Calculated properties

GeO4Sn3 (space group P1, triclinic)
functional: revTPSS
remark: doubtful: it includes the strain energy of another functional's geometry
formation energy referenced to the Pca21 phases of GeO and SnO: -4.590 meV/atom